| Crystal | Case | Theory | Remark | Result |
|---|---|---|---|---|
| otherwise H-passivated (110) surface of Ge | band of the bend of GeH bonded to three Ge (mixed with the wag of AsH2 bonded to Ge; 5 modes per cell) at the reacting site after the step AsH3(g) → AsH2* + H* (at two bonded surface atoms (bare Ge and bare Ge)), 1.4 nm² cell | r2SCAN+rVV10 | the product may have lower forms | harmonic wavenumber of the band's lowest mode 562 cm-1; harmonic wavenumber of the band's highest mode 576 cm-1 |
| α-cristobalite SiO2(101) with a surface NH2 density of 4.9 nm⁻² | band of the rock of NH2 bonded to Si (mixed with the motion of the slab's own bonds; Si-N stretch of NH2 bonded to Si; 9 modes per cell), 1.6 nm² cell | r2SCAN+rVV10 | such values missed their lab check in r2SCAN+rVV10; one of several forms of this termination | harmonic wavenumber of the band's lowest mode 908 cm-1; harmonic wavenumber of the band's highest mode 923 cm-1 |
| (NH2 + H)/AlN(10-10) at full coverage (one NH2 atop each surface Al, one H atop each surface N) | band of the rock of CH3 bonded to Si (the highest in wavenumber of 3 such; 3 modes per cell) at the reacting site after the step N-H* + SiMe3(NMe2) → N-SiMe3* + HNMe2, 0.9 nm² cell | r2SCAN+rVV10 | the product may have lower forms | harmonic wavenumber of the band's lowest mode 831 cm-1; harmonic wavenumber of the band's highest mode 846 cm-1; harmonic wavenumber (as seen by a field normal to the surface) 843 cm-1; harmonic wavenumber (as seen by a field parallel to the surface) 838 cm-1 |
| β-Si3N4(0001) with 6.0 NH2 and 6.0 NH per nm² | band of the rock of NH2 bonded to Si (9 modes per cell), 1.5 nm² cell | r2SCAN+rVV10 | such values missed their lab check in r2SCAN+rVV10 | harmonic wavenumber of the band's lowest mode 871 cm-1; harmonic wavenumber of the band's highest mode 910 cm-1 |
| hydroxyl-covered monoclinic HfO2(001) with 7.6 bridged OH groups per nm² | band of the O-H stretch of weakly hydrogen-bonded OH bonded to two Hf (2 modes per cell) at the reacting site after the step O-H* + HfCl4 → O-HfCl3* + HCl, 1.1 nm² cell | r2SCAN+rVV10 | such values missed their lab check in r2SCAN+rVV10; the product may have lower forms | harmonic wavenumber of the band's lowest mode 3738 cm-1; harmonic wavenumber of the band's highest mode 3750 cm-1 |
| CH3–Si(111) with one CH3 on every atop site | band of the antisymmetric C-H stretch of CH3 bonded to Si (18 modes per cell), 1.2 nm² cell | r2SCAN+rVV10 | - | harmonic wavenumber of the band's lowest mode 3108 cm-1; harmonic wavenumber of the band's highest mode 3113 cm-1 |
| α-Al2O3(0001) (hydroxylated, bridging OH: 15.3 nm⁻²) | band of the bend of OH bonded to two Al and Hf (the lower in wavenumber of 2 such; 2 modes per cell) at the reacting site after the step O-H* + HfCl4 → O-HfCl3* + HCl, 1.4 nm² cell | r2SCAN+rVV10 | such values missed their lab check in r2SCAN+rVV10; the product may have lower forms | harmonic wavenumber of the band's lowest mode 846 cm-1; harmonic wavenumber of the band's highest mode 878 cm-1; harmonic wavenumber (as seen by a field normal to the surface) 847 cm-1; harmonic wavenumber (as seen by a field parallel to the surface) 869 cm-1 |
| fluorinated monoclinic ZrO2(-111), with 18.0 F per nm² | band of the Zr-F stretch of F bonded to Zr (6 modes per cell), 1.3 nm² cell | r2SCAN+rVV10 | such values missed their lab check in r2SCAN+rVV10 | harmonic wavenumber of the band's lowest mode 632 cm-1; harmonic wavenumber of the band's highest mode 684 cm-1; harmonic wavenumber (as seen by a field normal to the surface) 683 cm-1; harmonic wavenumber (as seen by a field parallel to the surface) 634 cm-1 |